Simulation summary

1. BaCuAuF6 (No. 5): r²SCAN+D3(BJ) hole effective mass (harmonic mean over directions) 1.806 m_0, highest spin magnetic moment among all atomic sites 0.671 μ_B
2. gallium niobate (No. 63): vdW-DF-C09 hole effective mass (harmonic mean over directions) 1.341 m_0
3. Cd3Mg3Se5Te (No. 156): PBEsol hole effective mass (harmonic mean over directions) 0.429 m_0
4. CaMg2AsBi (No. 156): PBEsol hole effective mass (harmonic mean over directions) 0.176 m_0, Voigt–Reuss–Hill shear modulus 29.05 GPa, VRH Young's modulus 71.62 GPa, stiffness matrix element C11 84.27 GPa, stiffness matrix element C12 31.69 GPa
5. Te5Se3O16 (Pm): HSE06+D3(BJ) (remark: doubtful: the cell isn't fully relaxed) hole effective mass (harmonic mean over directions) 1.101 m_0, Γ-point frequency of the computational cell's topmost phonon branch 921.4 1/cm, ΔE_mix vs. P42/mbc SeO2 and P42/mbc TeO2 -7.177 meV/atom
6. Rb2BeO2 (No. 139): PBEsol+D3(BJ) hole effective mass (harmonic mean over directions) 1.953 m_0
7. MgBi2HfO6 (No. 146): MS0 (remark: doubtful) hole effective mass (harmonic mean over directions) 2.698 m_0
8. ordered Ge0.2Si0.8C (No. 156): PBEsol hole effective mass (harmonic mean over directions) 0.567 m_0, Voigt–Reuss–Hill shear modulus 177.9 GPa, VRH Young's modulus 418.2 GPa, stiffness matrix element C11 481.4 GPa, stiffness matrix element C12 105.2 GPa
9. Na2RaSiS4 (No. 121): OFR2 hole effective mass (harmonic mean over directions) 1.343 m_0
10. zinc indium selenide (No. 111): LDA hole effective mass (harmonic mean over directions) 0.242 m_0, Voigt–Reuss–Hill shear modulus 21.92 GPa, VRH Young's modulus 57.01 GPa, stiffness matrix element C11 64.48 GPa, stiffness matrix element C12 37.49 GPa
11. BaPb2V6O18 (No. 5): r²SCAN hole effective mass (harmonic mean over directions) 3.669 m_0, Γ-point frequency of the computational cell's topmost phonon branch 983.5 1/cm
12. MgAl2Se4 (I-4): r²SCAN+D3(BJ) (remark: doubtful) hole effective mass (harmonic mean over directions) 1.101 m_0